Calculated properties

a-InGaZnO4 (cooling rate 270 K/ps), O atom (bonded to 2 In and 1 Ga; 3.16 Å from the defect) at interstitial H (charge -1; as H on metal; nearest metals Ga at 1.6 Å, Zn at 3.0 Å, In at 3.0 Å, Zn at 3.1 Å and Ga at 3.2 Å) by LAK on r2SCAN geometries (remark: such values missed their lab check; a learned potential made the glass; usually not the lowest form at this charge; includes a lasting rearrangement of the glass) → quadrupole coupling C_Q of ¹⁷O 5.57 MHz